Relaxed structures from a DFT study of these cases:
- an O vacancy with added 2 H near the interface of Si4O5N2 on Si(001)
- an O vacancy near the interface of Si4O5N2 on Si(001)

They can include metastable forms and reference structures, such as a clean host or a free molecule. Learned potentials proposed many of the starting structures, and made any amorphous part.

A periodic cell (H8N22O53Si154, charge +1, net moment 1 μB), relaxed in HSE06:
237
Lattice="11.5491 0 0 0 11.5491 0 -0.5436 -0.5228 28.8671" pbc="T T T"
O 10.944 7.33 0.154
O 3.313 11.327 0.329
O 0.424 11.361 0.31
Si 10.331 11.431 0.527
Si 9.333 3.86 0.581
O 5.18 6.054 0.611
Si 4.954 11.277 0.64
Si 2.212 3.596 0.683
Si 4.596 7.56 0.669
Si 5.204 3.323 0.861
Si 9.505 7.475 1.009
Si 2.297 7.598 1.04
Si 1.866 11.367 1.145
Si 9.585 1.804 1.825
O 5.588 8.104 1.835
Si 9.578 9.597 1.983
Si 5.493 1.48 2.145
Si 5.493 5.272 2.06
Si 1.814 5.543 2.057
Si 1.857 1.846 2.244
Si 9.414 5.538 2.232
Si 5.552 9.686 2.3
Si 1.833 9.434 2.395
Si 7.599 1.726 3.267
Si 11.371 1.864 3.424
Si 7.42 5.614 3.424
Si 11.422 5.569 3.449
Si 7.635 9.661 3.401
Si 3.67 5.574 3.526
Si 11.357 9.459 3.534
Si 3.71 1.73 3.647
Si 3.706 9.57 3.749
Si 7.509 3.652 4.736
Si 7.513 7.615 4.711
Si 7.595 -0.059 4.826
Si 11.366 7.502 4.83
Si 11.374 11.452 4.792
Si 3.711 3.692 4.926
Si 11.387 3.705 4.871
Si 3.709 7.52 4.889
Si 3.65 11.45 5.061
Si 9.414 7.529 6.145
Si 9.486 -0.11 6.198
Si 1.755 3.679 6.243
Si 5.656 3.668 6.22
Si 9.42 3.694 6.168
Si 1.744 7.53 6.197
Si 5.653 7.551 6.189
Si 5.668 11.421 6.224
Si 1.674 11.429 6.259
Si 9.419 5.622 7.543
Si 1.71 9.468 7.539
Si 9.446 9.473 7.513
Si 1.725 1.773 7.614
Si 5.63 1.758 7.593
Si 9.457 1.785 7.573
Si 1.746 5.621 7.583
Si 5.653 5.62 7.554
Si 5.622 9.475 7.553
Si 3.68 1.734 8.915
Si 7.538 1.742 8.942
Si 3.699 5.62 8.914
Si 11.352 5.617 8.926
Si 3.65 9.48 8.867
Si 7.539 9.475 8.91
Si 11.356 9.471 8.903
Si 11.364 1.764 8.957
Si 7.534 5.617 8.95
Si 3.679 3.658 10.247
Si -0.182 -0.179 10.308
Si 7.519 -0.179 10.317
Si -0.182 3.678 10.29
Si 7.517 3.663 10.269
Si -0.182 7.572 10.27
Si 3.654 7.581 10.251
Si 7.526 7.567 10.279
Si 3.653 11.361 10.277
Si 1.767 3.634 11.62
Si 9.428 3.62 11.61
Si 5.588 3.653 11.611
Si 1.737 7.537 11.649
Si 5.574 7.636 11.604
Si 9.455 7.586 11.626
Si 1.754 -0.198 11.678
Si 5.556 -0.19 11.652
Si 9.448 -0.181 11.678
Si 9.469 5.589 12.83
Si 5.521 5.659 12.823
Si 1.743 5.558 12.945
Si 1.736 1.729 13.04
Si 5.548 1.728 12.998
Si 9.425 1.733 13.046
Si 1.783 9.436 13.076
Si 5.601 9.496 13.105
Si 9.432 9.47 13.075
Si 7.494 5.73 14.015
Si -0.224 5.401 14.232
Si 3.682 5.628 14.284
Si -0.195 1.687 14.415
Si 7.456 1.684 14.365
Si 3.66 1.777 14.417
Si -0.172 9.388 14.402
Si 3.693 9.421 14.515
Si 7.535 9.589 14.514
Si 7.307 3.817 15.263
Si -0.154 7.318 15.52
Si 7.49 7.494 15.56
Si 3.589 3.764 15.724
Si -0.223 -0.247 15.793
Si 3.716 -0.136 15.802
Si -0.291 3.575 15.818
Si 3.72 7.423 15.84
Si 7.574 -0.044 16.053
Si 9.03 3.788 16.739
Si 9.435 6.99 16.726
Si 5.598 4.396 16.767
Si 5.752 6.741 16.93
Si 1.678 6.802 16.879
Si 1.722 0.18 16.984
H 1.703 1.678 17.014
Si 1.679 4.311 17.043
Si 5.53 -0.079 17.33
N 9.248 5.351 17.412
Si 9.629 -0.051 17.453
O 8.259 2.678 17.761
O 1.426 7.752 18.222
O 5.273 10.085 18.242
O 6.004 3.897 18.313
N 9.685 7.575 18.349
O 9.432 10.164 18.356
N 5.598 1.294 18.459
O 1.943 3.673 18.547
O 6.228 6.905 18.5
O 10.2 1.012 18.602
Si 6.858 2.552 18.599
Si 9.644 5.97 18.933
H 0.301 9.817 19.188
Si 1.822 -0.013 19.318
Si 9.277 8.884 19.322
O 11.081 5.432 19.465
Si 4.391 9.928 19.611
N 3.495 -0.136 19.689
Si 1.833 8.231 19.684
O 3.39 8.644 19.707
Si 4.5 1.294 19.827
Si 7.079 7.033 19.873
N 1.037 9.903 19.899
N 1.008 1.451 19.957
Si 1.883 3.008 20.025
N 7.702 8.658 19.95
Si 10.835 1.222 20.098
O 7.356 2.312 20.111
N 8.449 5.924 20.134
N 3.443 2.504 20.582
O 10.283 8.952 20.611
O 1.359 7.021 20.69
O 7.532 -0.298 20.798
Si 0.401 5.648 20.815
O 10.115 2.41 20.934
H 6.104 6.814 20.944
O 5.385 9.726 20.86
O 10.651 -0.1 21.005
O 1.266 4.243 20.97
Si 6.997 9.744 21.052
Si 7.015 1.183 21.242
N 5.333 1.152 21.367
Si -0.236 10.001 21.397
Si 8.997 5.648 21.734
N 10.736 5.878 22.034
Si 3.865 1.644 22.11
H 2.861 0.57 22.175
O 8.635 4.152 22.223
Si 9.223 2.654 22.286
O 7.952 1.656 22.47
O 8.097 6.697 22.574
O 7.356 9.275 22.571
Si 7.251 7.843 23.315
O 5.664 7.467 23.366
O 10.142 2.461 23.588
O 3.977 2.119 23.665
Si 10.998 6.184 23.708
H 1.198 4.644 23.761
Si 1.145 11.084 23.886
O 10.981 7.796 24.057
H 7.095 4.436 24.344
N 0.878 5.441 24.293
O 3.257 8.11 24.303
O 2.591 0.01 24.539
O 9.673 5.642 24.467
O 0.094 0.582 24.589
Si 4.748 7.54 24.69
Si 10.526 1.689 24.948
N 7.856 7.808 24.92
Si 3.662 1.14 24.969
N 7.136 5.005 25.176
N 0.913 9.615 25.183
Si 8.397 6.147 25.328
Si 10.894 8.779 25.334
O 5.007 0.382 25.444
O 4.636 6.068 25.384
O 9.811 9.948 25.433
Si 2.26 8.483 25.519
O 9.269 0.94 25.64
N 5.386 8.664 25.823
O -0.486 2.804 25.975
Si 1.352 5.546 25.952
Si 7.069 8.879 26.046
H 1.001 10.207 26.018
N 7.298 10.596 26.05
O 3.095 2.036 26.18
Si 5.769 5.188 26.189
O 1.788 7.094 26.152
Si 8.925 11.046 26.273
O 2.511 4.529 26.42
O 2.962 9.372 26.647
Si 5.968 -0.027 26.694
O 10.913 7.952 26.705
N 5.137 3.728 26.834
N 8.893 6.219 26.944
N 0.011 5.278 26.997
Si 3.443 3.362 27.064
Si 4.47 9.132 27.188
O 6.523 1.333 27.374
Si -0.377 3.634 27.354
O 6.326 6.087 27.426
Si 10.483 6.542 27.426
O 7.464 8.424 27.557
N 5.098 10.574 27.883
O 9.269 11.004 27.852
Si 6.099 2.796 27.976
Si 7.656 6.845 27.962
O 0.739 2.882 28.228
O 4.37 7.92 28.228
O 9.885 3.596 28.29
O 7.442 3.49 28.534
H 1.247 7.291 28.541
N 3.207 3.049 28.764

A periodic cell (H8N22O53Si154), relaxed in HSE06:
237
Lattice="11.5491 0 0 0 11.5491 0 -0.5436 -0.5228 28.8671" pbc="T T T"
O 10.969 7.383 0.174
O 3.338 11.357 0.349
O 0.428 11.39 0.359
Si 10.338 11.464 0.548
Si 9.363 3.91 0.625
O 5.198 6.095 0.623
Si 4.98 11.31 0.638
Si 2.232 3.635 0.674
Si 4.617 7.604 0.668
Si 5.236 3.366 0.885
Si 9.529 7.514 1.017
Si 2.316 7.636 1.037
Si 1.887 11.396 1.156
Si 9.597 1.838 1.843
O 5.601 8.14 1.848
Si 9.587 9.629 1.998
Si 5.51 5.318 2.074
Si 1.823 5.581 2.052
Si 5.51 1.511 2.154
Si 1.872 1.883 2.24
Si 9.423 5.588 2.261
Si 5.569 9.723 2.307
Si 1.85 9.463 2.403
Si 7.611 1.758 3.28
Si 11.389 1.893 3.43
Si 7.429 5.654 3.445
Si 7.646 9.691 3.414
Si 3.676 5.606 3.529
Si 11.438 5.603 3.46
Si 11.371 9.487 3.54
Si 3.721 1.762 3.648
Si 3.72 9.599 3.756
Si 7.517 3.683 4.745
Si 7.52 7.65 4.729
Si 11.386 -0.07 4.797
Si 7.603 -0.03 4.835
Si 11.377 7.532 4.839
Si 3.72 3.721 4.928
Si 11.399 3.734 4.875
Si 3.717 7.548 4.895
Si 3.657 -0.069 5.063
Si 5.673 -0.105 6.228
Si 9.496 -0.088 6.202
Si 1.764 3.702 6.247
Si 5.662 3.691 6.226
Si 9.43 3.718 6.173
Si 1.753 7.555 6.204
Si 5.658 7.575 6.2
Si 9.424 7.553 6.154
Si 1.683 -0.098 6.263
Si 9.425 5.642 7.548
Si 1.715 9.49 7.544
Si 9.451 9.495 7.519
Si 1.73 1.793 7.616
Si 5.634 1.779 7.597
Si 9.462 1.806 7.577
Si 1.752 5.643 7.585
Si 5.657 5.641 7.56
Si 5.624 9.498 7.559
Si 3.682 1.746 8.916
Si 7.541 1.756 8.944
Si 3.702 5.635 8.916
Si 11.358 5.633 8.929
Si 3.652 9.495 8.871
Si 7.542 9.491 8.914
Si 11.361 9.487 8.908
Si 11.369 1.779 8.961
Si 7.538 5.631 8.954
Si 3.677 3.669 10.243
Si -0.179 -0.166 10.312
Si 3.652 -0.176 10.28
Si 7.519 -0.165 10.321
Si -0.178 3.692 10.29
Si 7.516 3.675 10.271
Si -0.179 7.585 10.273
Si 3.653 7.594 10.252
Si 7.526 7.58 10.281
Si 1.768 3.638 11.62
Si 9.43 3.626 11.607
Si 5.581 3.659 11.607
Si 5.572 7.645 11.605
Si 9.456 7.594 11.626
Si 1.755 -0.194 11.683
Si 5.553 -0.183 11.654
Si 9.449 -0.174 11.679
Si 1.739 7.544 11.652
Si 9.467 5.593 12.827
Si 5.506 5.662 12.817
Si 1.743 5.56 12.944
Si 1.734 1.733 13.041
Si 5.534 1.736 12.995
Si 9.429 1.74 13.043
Si 1.781 9.439 13.082
Si 5.594 9.501 13.108
Si 9.43 9.475 13.075
Si 7.482 5.727 13.998
Si -0.225 5.391 14.225
Si 7.449 1.691 14.344
Si 3.675 5.633 14.291
Si -0.194 1.672 14.417
Si 3.651 1.773 14.425
Si -0.178 9.382 14.403
Si 3.69 9.424 14.525
Si 7.53 9.595 14.509
Si 7.302 3.817 15.251
Si -0.163 7.304 15.51
Si 7.465 7.487 15.538
Si 3.578 3.765 15.725
Si -0.21 -0.26 15.798
Si 3.696 -0.136 15.814
Si -0.289 3.564 15.813
Si 3.7 7.423 15.854
Si 7.568 -0.024 16.029
Si 9.027 3.766 16.725
Si 9.408 6.952 16.682
Si 5.593 4.391 16.759
Si 5.739 6.735 16.926
Si 1.651 6.816 16.906
Si 1.712 0.142 17.031
H 1.698 1.641 17.029
Si 1.671 4.311 17.054
Si 5.53 -0.069 17.318
Si 9.616 -0.049 17.427
N 9.245 5.325 17.396
O 8.247 2.661 17.739
O 1.368 7.776 18.213
O 5.315 10.089 18.218
O 6.01 3.9 18.301
N 9.626 7.563 18.283
O 9.306 10.174 18.301
N 5.592 1.302 18.444
O 1.938 3.639 18.537
O 6.231 6.871 18.489
O 10.187 1.004 18.577
Si 6.852 2.545 18.59
Si 9.637 5.974 18.913
Si 9.22 8.873 19.238
Si 1.797 -0.114 19.372
O 11.08 5.464 19.451
N 3.508 -0.147 19.645
O 3.406 8.621 19.557
Si 4.391 9.911 19.566
Si 1.805 8.313 19.665
Si 4.487 1.277 19.815
Si 7.073 7.013 19.87
N 7.671 8.642 19.925
N 1.001 1.42 19.953
Si 1.867 2.98 20.024
N 1.15 9.909 20.033
Si 10.834 1.206 20.073
O 7.36 2.304 20.097
N 8.46 5.925 20.13
O 10.246 8.887 20.501
N 3.427 2.479 20.588
O 1.361 7.051 20.661
O 7.519 -0.312 20.782
Si 0.417 5.68 20.798
O 5.367 9.703 20.835
O 10.116 2.382 20.93
O 1.259 4.249 20.939
H 6.099 6.78 20.939
O 10.628 -0.132 20.956
Si 6.977 9.73 21.031
Si -0.235 9.958 21.067
Si 7.013 1.173 21.227
N 5.334 1.144 21.35
Si 9.024 5.652 21.733
N 10.759 5.896 22.037
Si 3.868 1.621 22.11
H 2.89 0.533 22.239
O 8.662 4.149 22.207
Si 9.231 2.643 22.281
O 7.95 1.652 22.455
O 7.353 9.267 22.549
H 0.089 9.649 22.456
O 8.108 6.692 22.573
Si 7.268 7.845 23.315
O 5.685 7.464 23.383
O 10.135 2.448 23.594
O 4.029 2.144 23.651
Si 11.012 6.212 23.722
H 1.241 4.695 23.789
O 10.932 7.799 24.101
N 0.9 5.484 24.32
O 3.293 8.135 24.324
H 7.126 4.464 24.373
O 9.689 5.62 24.463
O 2.658 0.105 24.696
O 0.118 0.681 24.697
Si 4.767 7.566 24.706
N 7.885 7.829 24.917
Si 3.763 1.238 25.004
Si 10.504 1.755 24.998
N 0.953 9.61 25.129
N 7.176 5.032 25.205
Si 8.442 6.175 25.332
Si 10.992 8.851 25.341
Si 1.242 -0.256 25.405
O 4.675 6.096 25.415
O 5.116 0.498 25.468
Si 2.253 8.57 25.501
O 9.861 9.997 25.457
O 9.255 0.991 25.685
N 5.432 8.691 25.829
O 10.981 2.917 26.005
Si 1.39 5.626 25.974
Si 7.112 8.906 26.044
N 7.336 10.624 26.068
O 3.169 2.146 26.189
Si 5.815 5.233 26.214
O 1.825 7.163 26.17
Si 8.964 11.071 26.289
O 2.554 4.617 26.468
O 3.016 9.434 26.629
Si 6.031 0.017 26.724
O 10.935 8.016 26.728
H 1.247 0.07 26.835
N 5.19 3.78 26.877
N 0.054 5.35 27.029
N 8.935 6.253 26.953
Si 3.49 3.452 27.098
Si 4.504 9.173 27.177
O 6.579 1.364 27.442
Si -0.357 3.718 27.383
Si 10.52 6.617 27.436
O 6.363 6.131 27.455
O 7.512 8.462 27.559
N 5.133 10.615 27.89
O 9.283 11.042 27.879
Si 6.145 2.837 28.009
Si 7.7 6.886 27.963
O 0.786 2.928 28.198
O 4.399 7.975 28.241
O 9.96 3.686 28.395
H 1.267 7.343 28.541
O 7.494 3.535 28.55
N 3.241 3.101 28.789
